First-principles data

Formula  Symmetry  Theory  Bulk modulus B0 [GPa]
Cs3Ni2Se4  P21/m  DFT-r2SCAN  20
Bi2O4SeZr  No. 123  DFT-r2SCAN  123
BiIr3Sn2TaVZr  No. 8  DFT-r2SCAN  169
AsC2Na3  No. 166  DFT-r2SCAN  43